Q: What does r²SCAN+rVV10//rev-vdW-DF2 give for the elementary step cyclo[CH(SiI3)CHCHCHCH]* → C5H5* + SiI3* on hexagonal MoSi2(10-11) (Si termination) (remark: the same calculation in rev-vdW-DF2 missed its lab check)?
A: The barrier height from the adsorbed reactant to the transition state is 1.49 eV and the E_TS relative to the gas-phase reactant is -0.28 eV.

Q: What does r2SCAN give for a near-interface Si_C defect in SiO2/4H-SiC(1-100) (4H-SiC region, 0.7 Å from interface no. 1, 4 Si in the site's first coordination shell) (remark: one site in one model; includes a wider rearrangement of the stack; the same calculation in HSE06 missed its lab check)?
A: The Fermi level above the 4H-SiC VBM at which charge states +2 and +1 have equal formation energy is 0.19 eV.

Task: estimate the PBEsol on HSE06 geometries result for Os replacing Ga (Os_Ga) in GaP (gallium phosphide) (charge 0, spin 1/2, about C3v symmetry, nucleus: Ga with 4 P at 2.36 to 2.40 Å, 3.82 Å from the atom with the most spin, mean of 6 alike).
Answer: local spin population from Voronoi analysis 0.005 electrons

Q: What does harmonic transition-state theory on RPBE//rev-vdW-DF2 give for the reaction Zr(N(CH3)2)3(Cp)* → Zr(cyclo[CCHCHCHCH])(N(CH3)2)3* + H* on Al-terminated D023-ZrAl3(110) (remark: the reactant is unbound in this method, so this means little)?
A: The base-10 logarithm of the forward reaction rate constant in s⁻¹ at 200 °C is 6.5, the base-10 logarithm of the forward reaction rate constant in s⁻¹ at 300 °C is 7.8 and the base-10 logarithm of the forward reaction rate constant in s⁻¹ at 400 °C is 8.7.

Q: What does r²SCAN+rVV10 give for the reaction O-H* + Pt(MeCp)Me3 → O-Pt(MeCp)Me2* + CH4 (first ligand exchange) on hydroxylated Al2O3(0001) of the α phase, with 15.3 bridging OH groups per nm² (slab area 1.37 nm² per cell)?
A: The Δμ_z per cell (z outward, surface after the step minus surface before, any gaseous product removed) is -0.25 e Å.

Q: What does PBEsol give for Mg_6 on single-layer MoSe2 (unreacted with the surface) (remark: the same calculation in r2SCAN+rVV10 missed its lab check; a larger cell may hold a lower, longer shape; rests on an intact structure that is metastable against reacting with the surface)?
A: The relative energy of the upright or heaped isomer with respect to the flat-lying isomer is 0.18 eV.

Q: What does rev-vdW-DF2 give for the band of the symmetric Rh-C stretch of CH3 bonded to two Rh (one mode per cell) at the reacting site after the step OMe* → O* + CH3* (earlier: OMe is adsorbed alone) on bare Rh(111) (1.0 nm² cell) (remark: not checked against measurements; the product may have lower forms)?
A: The IR intensity per cell from the dynamic dipole normal to the surface is 0.2 km/mol.

Task: estimate the r²SCAN on HSE06 geometries result for Mg on Si's site in 3C-SiC [F-43m] (3C polytype, charge -1, spin 1/2, about C3v symmetry, nucleus: C with 3 Si at 1.82 to 1.83 Å and 1 Mg at 2.06 Å, 3.44 Å from the atom with the most spin, mean of 3 alike).
Answer: local spin population from Voronoi analysis 0.041 electrons